DFT results

With r2SCAN meta-GGA, we obtain for cubic lead antimonate a states at the Fermi level of 0.37 per eV per atom.

With r2SCAN meta-GGA, we obtain for LaNiSn$_{3}$ (#107) a volume of 24 Å³/atom.